DFT results

We ran GW (G0W0 from HSE06) on BePdW2O8 (P42/m) (start: HSE06) and found that its calculated band gap E_g is 5.07 eV.

When ordered Mg0.5Hg0.5O (R-3m) is calculated with r2SCAN+rVV10, the calculated band gap E_g is 2.32 eV.

When Cu3GaO3 (Immm) is calculated with r2SCAN, the calculated band gap E_g is 0.45 eV.

We ran r2SCAN on Mg3ZrO5 (P-1) and found that its calculated band gap E_g is 4.26 eV.